Computed values

## BiSc3Te2 (space group I4/mmm)
r2SCAN+rVV10 results
N_6s(E<sub>F</sub>) of Bi in states/(eV·Bi atom): 0.005
N_6p(E<sub>F</sub>) of Bi in states/(eV·Bi atom): 0.084
N_3d(E<sub>F</sub>) of Sc in states/(eV·Sc atom): 1.07
N_5s(E<sub>F</sub>) of Te in states/(eV·Te atom): 0.006
N_5p(E<sub>F</sub>) of Te in states/(eV·Te atom): 0.062

## Ti<sub>4</sub>Ru<sub>5</sub>In (space group P4/mmm, tetragonal)
r2SCAN meta-GGA results
N_3d(E<sub>F</sub>) of Ti in states/(eV·Ti atom): 0.17
N_4d(E<sub>F</sub>) of Ru in states/(eV·Ru atom): 0.16
N_5s(E<sub>F</sub>) of In in states/(eV·In atom): 0.006
N_5p(E<sub>F</sub>) of In in states/(eV·In atom): 0.16

## Ba<sub>3</sub>Fe<sub>2</sub>ZrO<sub>9</sub> (space group P-3m1, trigonal)
r2SCAN+U results
N_5d(E<sub>F</sub>) of Ba in states/(eV·Ba atom): 0.002
N_3d(E<sub>F</sub>) of Fe in states/(eV·Fe atom): 0.073
N_4d(E<sub>F</sub>) of Zr in states/(eV·Zr atom): 0.013
N_2p(E<sub>F</sub>) of O in states/(eV·O atom): 0.11

## CaAu4In5 (space group C2/m)
r2SCAN meta-GGA results
N_3d(E<sub>F</sub>) of Ca in states/(eV·Ca atom): 0.31
N_5d(E<sub>F</sub>) of Au in states/(eV·Au atom): 0.083
N_5s(E<sub>F</sub>) of In in states/(eV·In atom): 0.13
N_5p(E<sub>F</sub>) of In in states/(eV·In atom): 0.37

## CoNi7 (space group P-6m2)
r2SCAN meta-GGA results
N_3d(E<sub>F</sub>) of Co in states/(eV·Co atom): 1.34
N_3d(E<sub>F</sub>) of Ni in states/(eV·Ni atom): 1.49

## PtV<sub>2</sub>S<sub>6</sub> (space group C2/m, monoclinic)
r2SCAN+rVV10 results
N_5d(E<sub>F</sub>) of Pt in states/(eV·Pt atom): 0.035
N_3d(E<sub>F</sub>) of V in states/(eV·V atom): 0.33
N_3p(E<sub>F</sub>) of S in states/(eV·S atom): 0.15

## MgNiAs (space group P4/nmm, tetragonal)
r2SCAN meta-GGA results
N_3d(E<sub>F</sub>) of Ni in states/(eV·Ni atom): 0.88
N_4s(E<sub>F</sub>) of As in states/(eV·As atom): 0.023
N_4p(E<sub>F</sub>) of As in states/(eV·As atom): 0.49

## Ta<sub>4</sub>NbSn<sub>2</sub> (space group R-3m, rhombohedral)
r2SCAN meta-GGA results
N_5d(E<sub>F</sub>) of Ta in states/(eV·Ta atom): 0.70
N_4d(E<sub>F</sub>) of Nb in states/(eV·Nb atom): 1.05
N_5s(E<sub>F</sub>) of Sn in states/(eV·Sn atom): 0.023
N_5p(E<sub>F</sub>) of Sn in states/(eV·Sn atom): 0.11